Simulation summary

Q: What does r2SCAN+rVV10 give for Sb single atom on defective free-standing 1H-WSe$_2$ monolayer with a four-atom vacancy (1 W + 3 neighbouring Se) cut from the upper side (at the saddle point for penetration through the sheet)?
A: The height above the mid-plane of the sheet is -1.14 Å, the q$_{Bader}$(Sb) is 0.38 e, the site-projected moment of Sb (Hirshfeld scheme) is 0.06 μ_B, the net spin magnetization is 1 μ_B, the closest Sb–W distance is 2.63 Å and the closest Sb–Se distance is 2.66 Å.

Task: estimate the HSE result for vacant O site near the boundary between non-crystalline Al$_2$O$_3$ and non-crystalline InGaZnO$_4$ (0.7 Å from interface 2 in a-InGaZnO$_4$, coordinated by 1 Al, 1 Ga and 1 In) (remark: one site in one model; one charge is only metastable; the glass itself may hold the carrier; not converged with the cell's size; a lower structure may be missing; this method missed its lab check).
Answer: (+2/0) charge transition level above the VBM of amorphous InGaZnO$_4$ 3.01 eV, conduction band minimum of amorphous InGaZnO$_4$ minus the (+2/0) charge transition level -0.39 eV, (+2/0) charge transition level above the VBM of amorphous Al$_2$O$_3$ 2.89 eV and conduction band minimum of amorphous Al$_2$O$_3$ minus the (+2/0) charge transition level 2.55 eV